Calculated properties

At the DFT (r2SCAN) level, Sc6SiGeS4 (space group Pmmn) (2 + 2 superlattice) shows a mean distance from Si to its 6 nearest neighbours of 2.647 Å.
According to DFT (r2SCAN), CoIr₂PdSi₂Ge₂ (space group P1) (2 + 2 superlattice) has a mean distance from Si to its 6 nearest neighbours of 2.421 Å.